Simulation summary

Q: What does PET-OMat-S (machine-learned potential) give for NiPt5P in P4/mmm?
A: The heat of formation is -0.22 eV atom⁻¹.

Q: What does DFT-PBEsol give for Nb4Cr in C2/m?
A: The lowest ω_opt(Γ) (< 0 if imaginary) is 90.01 cm-1.